crystal & system & method & bond angle θ(O-N-O) [deg] \\
\hline
rutile SnO$_{2}$ & complex formed by In substituting for Sn and N substituting for O, charge +4, C1 symmetry, atom: the defect's N, with 2 O as neighbours & r2SCAN & 115 \\